Task: estimate the GLLB-SC result for Hf3N4 in I-43d, no. 220.
Answer: computed band gap 3.70 eV
Experimentally, Hf3N4 (cubic (c-Hf3N4), I-43d) has a band gap of 1.8 eV.

Q: What does MACE-MPA-0 (machine-learned potential) give for Li2CdSnPb2 in R3m, no. 160?
A: The lowest optical phonon at the zone centre (negative if imaginary) is 40.88 cm⁻¹.

Q: What does LDA+U give for a sheet of NiClI?
A: The net moment is 0.67 μB/atom.

Task: estimate the r²SCAN result for CrMoN2 in P3m1, no. 156 (P3m1 order with 19% unlike pairs).
Answer: density of states within about 0.4 eV of the Fermi level 0.602 states/eV per atom

Task: estimate the GFN1-xTB (tight binding) result for BiGa3N4 in Pm, no. 6.
Answer: shear modulus (Hill average) 27.87 GPa, Young's modulus (Hill average) 75.99 GPa, Poisson's ratio (Hill average) 0.363, longitudinal speed of sound in a polycrystal 4.358 km/s, transverse speed of sound in a polycrystal 2.019 km/s and elastic Debye temperature 278.3 K

Q: What does PBEsol give for InGa3Sb4 in P3m1 (-3% biaxial strain in the (0001) plane)?
A: The energy relative to the unstrained cell is 18.96 meV/atom and the mean in-plane stress, positive in tension is -3.545 GPa.

Task: estimate the rVV10 result for TeMoO6 in P2_1/m, no. 11 (remark: doubtful).
Answer: density of states within about 0.4 eV of the Fermi level 0.168 states/eV per atom

Q: What does PBE give for CrFeCN in P3m1, no. 156?
A: The volume is 9.7 Å³/atom.

Q: What does PBEsol give for InFe3O6 in R3, no. 146?
A: The hole mass (harmonic mean over directions) is 1.818 m_e and the largest spin moment on one atom is 3.538 μB.

Q: What does r2SCAN+D3(BJ) give for WMoSe2Te2 in P-6m2, no. 187?
A: The energy of formation is -0.39 eV/atom.

Q: What does PET-OMat-S (machine-learned potential) give for Hg3S2Te in P3m1, no. 156?
A: The lowest optical phonon at the zone centre (negative if imaginary) is 17.46 cm⁻¹.

Task: estimate the PBEsol result for Mg2Zn3S4Se in R3m (+1.5% biaxial strain in the (0001) plane).
Answer: lattice constant a 3.970 Å, lattice constant c 47.39 Å, density 3.481 g/cm³, mean distance to the nearest neighbour 2.364 Å, shortest distance from Mg to its first shell of neighbours 2.422 Å and longest distance from Mg to its first shell of neighbours 2.581 Å

Task: estimate the PBEsol result for MoWS4 in P2_1/c, no. 14 (at 5 GPa) (remark: doubtful).
Answer: volume 16.2 Å³/atom

Task: estimate the r²SCAN result for MnCo3PbSn3 in R3, no. 146.
Answer: computed band gap 0.00 eV

Task: estimate the PBE+D3(BJ) result for Na4SrTe2F2 in P4/mmm, no. 123 (remark: without LO-TO splitting).
Answer: top optical phonon 249 cm-1

Task: estimate the r²SCAN result for MgGeAs2 in P3m1, no. 156.
Answer: computed band gap 0.00 eV

Task: estimate the PBE result for BiNbTe2 in P-3m1, no. 164.
Answer: energy of formation -0.14 eV/atom

Q: What does LDA give for Mg2Mn2SSeTe2 in P4mm (remark: not the ground state; doubtful: it includes the strain energy of another functional's geometry)?
A: The energy of formation is -0.53 eV/atom.

Q: What does PBE give for a sheet of BiSb3Se6?
A: The mean distance to the nearest neighbour is 2.821 Å, the height between the outermost atoms is 6.968 Å, the lattice constant a is 4.090 Å, the lattice constant b is 7.116 Å and the mean distance from the Se site to its first shell of neighbours is 2.939 Å.

Task: estimate the PBE+D3(BJ) result for Hf2SSe2Te in P3m1, no. 156 (+2.4% biaxial strain in the (0001) plane, other dimensions held).
Answer: density of states within about 0.2 eV of the Fermi level 0.154 states/eV per atom, energy relative to the unstrained cell 9.017 meV/atom and mean in-plane stress, positive in tension 2.551 GPa

Q: What does PBE give for In2CeAs2 in P-3m1?
A: The spin polarisation near the Fermi level is 71.25 % and the largest spin moment on one atom is 1.020 μB.

Q: What does MEAM (force field) give for NiPd in Pm-3m?
A: The energy relative to the P4/mmm structure is 273.7 meV/atom.

Q: What does PBEsol give for Ba2ZrPbO6 in P4/mmm, no. 123 (-1% biaxial strain in the (110) plane)?
A: The mean electron mass is 0.29 m_e.

Q: What does r²SCAN give for HfZrC2 in R-3m (+3% biaxial strain in the (0001) plane)?
A: The computed band gap is 0.00 eV.

Q: What does PBE give for VZr3N4 in Cmmm, no. 65?
A: The volume is 11.5 Å³/atom.

Task: estimate the PET-OMat-S (machine-learned potential) result for Ba2LaFeO6 in Fm-3m, no. 225.
Answer: volume 15.3 Å³/atom

Task: estimate the PBEsol result for CdZnH2F2 in Cmmm (at 5 GPa).
Answer: lattice constant a 5.823 Å, lattice constant b 7.265 Å, lattice constant c 3.067 Å, density 5.576 g/cm³, mean distance to the nearest neighbour 1.863 Å and shortest distance from F to its first shell of neighbours 1.929 Å

Q: What does PBE+D3(BJ) give for Ga2TeSe in R3m, no. 160 (+2% biaxial strain in the (0001) plane, other dimensions held) (remark: without LO-TO splitting)?
A: The top optical phonon is 279 cm-1.

Task: estimate the r²SCAN result for CuAlO2 in P4mm, no. 99.
Answer: density of states within about 0.2 eV of the Fermi level 0.211 states/eV per atom and mean Fermi velocity 1.664 10⁵ m/s

Q: What does vdW-DF-cx give for Hf3NbSe8 in C2/m?
A: The volume is 23.8 Å³/atom.

Task: estimate the r²SCAN result for HfZrO4 in Pc, no. 7 (-2.4% biaxial strain in the (001) plane).
Answer: computed band gap 4.61 eV

Q: What does SevenNet-0 (machine-learned potential) give for HfSnSi2O8 in Immm, no. 71?
A: The energy of formation is -2.49 eV/atom.